First-principles data

r2SCAN gives CaSc₂Zr₆C₄O₈ [P3̄m1] a V/N of 14.5 Å^3/atom.
r²SCAN+rVV10 predicts that Cu2CdGeTe2Se2 [C2] has a V/N of 25.4 Å^3/atom.
r2SCAN gives Ti₂₄N₃₁ [C2/m] a V/N of 10.6 Å^3/atom.
r2SCAN predicts that Cr₂GeC [Pmmn] has a V/N of 12.0 Å^3/atom.
r2SCAN gives Ti₂W₁₁Al₅ [P2/m] a V/N of 15.8 Å^3/atom.
HSE06 predicts that ThHf₂O₆ [C2/m] has a V/N of 14.5 Å^3/atom.
r2SCAN gives PbBe₃O₄ [P6̄2c] a V/N of 10.4 Å^3/atom.
PBEsol predicts that Ti₂V₃CrB₂C₄ [Amm2] has a V/N of 9.1 Å^3/atom.